Simulation summary

crystal  symmetry  theory  remark  formation energy [eV/atom]
Ga2GeSn5Ti4  Cm  DFT-PBEsol  -  -0.34
BaP2Zr  P4/nmm  SOGGA  doubtful: it includes the strain energy of another functional's geometry  -1.08